Calculated properties

Task: estimate the r2SCAN ΔSCF result for Mg on Al's site next to interstitial H in rhombohedral LaAlO3 [R-3c] (charge -2, atom: Mg with 6 O at 1.99 to 2.06 Å and 1 H at 2.09 Å, part of the defect) (remark: such values missed their lab check, which had only other elements; the frozen core may make Mg's shifts 10 to 20% too large).
Answer: core-level Mg 2p binding-energy shift (relative to Mg on Al's site at charge -1) 0.08 eV, initial-state part of the Mg 2p shift (relative to Mg on Al's site at charge -1) 0.08 eV and final-state (screening) part of the Mg 2p shift (relative to Mg on Al's site at charge -1) 0.00 eV

Task: estimate the r2SCAN ΔSCF result for a C–Mg defect pair (C_{O}–Mg_{Hf}) in ordered Hf0.5Zr0.5O2 [Pc] (polar orthorhombic phase, Hf and Zr in alternate (001) planes, charge -2, on the O site with 2 Hf at 2.04 to 2.14 Å and 1 Zr at 2.17 Å, atom: Mg with 6 O at 1.98 to 2.40 Å and 1 C at 2.21 Å, part of the defect) (remark: such values missed their lab check, which had only other elements; the frozen core may make Mg's shifts 10 to 20% too large).
Answer: core-level Mg 2p binding-energy shift (relative to Mg on Hf's site at charge -2) -0.38 eV, initial-state part of the Mg 2p shift (relative to Mg on Hf's site at charge -2) -0.18 eV and final-state (screening) part of the Mg 2p shift (relative to Mg on Hf's site at charge -2) -0.20 eV

Q: What does r2SCAN ΔSCF give for a Hf–Mg defect pair (Hf_{Zr}–Mg_{Zr}) in monoclinic ZrO2 (charge -2, atom: Mg with 7 O at 2.02 to 2.52 Å, part of the defect) (remark: such values missed their lab check, which had only other elements; the frozen core may make Mg's shifts 10 to 20% too large)?
A: The core-level Mg 2p binding-energy shift (relative to Mg on Zr's site at charge -2) is 0.02 eV, the initial-state part of the Mg 2p shift (relative to Mg on Zr's site at charge -2) is 0.02 eV and the final-state (screening) part of the Mg 2p shift (relative to Mg on Zr's site at charge -2) is 0.00 eV.